DFT results

Calculations on the ScGaN2(11-20) surface (#166) (t_film = 9.3 Å) with DFT (LDA) yield a CBM depth below vacuum of 3.22 eV. Calculations on krutaite (CuSe2) with PBE+D3(BJ) yield a density of electronic states g(E) within roughly 0.4 eV on either side of the Fermi level of 0.587 states/eV per atom. Calculations on the InAuNiSn(11-20) surface (#156) (t_film = 6.3 Å) with vdW-DF2 yield a density of electronic states g(E) within roughly 0.2 eV on either side of the Fermi level of 0.568 states/eV per atom. Calculations on Cu-site Zn (site 1 of 2) in famatinite-type Cu3AsSe4 (1 out of 12) with WC (remark: doubtful: it includes the strain energy of another functional's geometry) yield a substitution energy of -0.80 eV.